DFT results

1. Cd2Sn2As2BiSb in C2, no. 5: PBE0 mean atomic volume 32 A^3/atom
2. Mg2CdZnTe4 in P-4m2, no. 115, +1% biaxial strain in the (110) plane: LDA+U mean atomic volume 31 A^3/atom